First-principles data

monoclinic Pt₂S₆Sn (C2/m, no. 12), for T = 600 K
functional: r2SCAN+rVV10
median speed (heat carriers along the worst direction): 1.1 km/s
median lifetime (heat carriers along the worst direction): 39 ps

monoclinic AgAuSe₄ (P2/c, no. 13), for T = 300 K
functional: DFT (r2SCAN)
median speed (heat carriers along the best direction): 1.3 km/s
median lifetime (heat carriers along the best direction): 22 ps

CaFe2O4-type O₄SrY₂, for T = 600 K
functional: DFT (r2SCAN)
median speed (heat carriers along the worst direction): 2.4 km/s
median lifetime (heat carriers along the worst direction): 5.6 ps

CsRbCa2Bi2 (P4mm), at 600 K
functional: r2SCAN+rVV10
median speed (heat carriers along the best direction): 1.2 km/s
median lifetime (heat carriers along the best direction): 4.8 ps

triclinic AgO₆WZn₂ (P1, no. 1), for T = 300 K
functional: DFT (r2SCAN)
median speed (heat carriers along the best direction): 1.8 km/s
median lifetime (heat carriers along the best direction): 8.1 ps

monoclinic Dy₂O₆S (C2/c, no. 15), for T = 600 K
functional: DFT (r2SCAN)
median speed (heat carriers along the worst direction): 1.7 km/s
median lifetime (heat carriers along the worst direction): 3.0 ps

orthorhombic AgBaTbTe₃ (Cmcm, no. 63), for T = 300 K
functional: r2SCAN+rVV10
median speed (heat carriers along the worst direction): 1.4 km/s
median lifetime (heat carriers along the worst direction): 28 ps

AgMgPt2O6 (Cmmm), at 300 K
functional: DFT (r2SCAN)
median speed (heat carriers along the worst direction): 2.1 km/s
median lifetime (heat carriers along the worst direction): 16 ps

tetragonal CaO₉V₄ (P4/n, no. 85), for T = 300 K
functional: r2SCAN+U
median speed (heat carriers along the best direction): 2.7 km/s
median lifetime (heat carriers along the best direction): 11 ps

trigonal AgO₆SbW (P3̄1c, no. 163), for T = 600 K
functional: DFT (r2SCAN)
median speed (heat carriers along the worst direction): 1.1 km/s
median lifetime (heat carriers along the worst direction): 2.4 ps

monoclinic As₃BrHg₂ (C2/c, no. 15), for T = 600 K
functional: r2SCAN+rVV10
median speed (heat carriers along the worst direction): 0.90 km/s
median lifetime (heat carriers along the worst direction): 9.6 ps

triclinic Cu₃Ge₄Na₂O₁₂ (P1̄, no. 2), for T = 300 K
functional: DFT (r2SCAN)
median speed (heat carriers along the best direction): 2.0 km/s
median lifetime (heat carriers along the best direction): 6.2 ps